First-principles data

[DD-RSH-CAM] CdI2-type HfS₂, Bi_S defect: nearest-neighbor Bi-S distance (charge state +5) = 2.58 Å, displacement of Bi from the lattice site in charge state +5 = 2.40 Å, nearest-neighbor Bi-S distance (charge state +4) = 2.66 Å, displacement of Bi from the lattice site in charge state +4 = 2.12 Å, nearest-neighbor Bi-S distance (charge state +3) = 2.71 Å, displacement of Bi from the lattice site in charge state +3 = 1.84 Å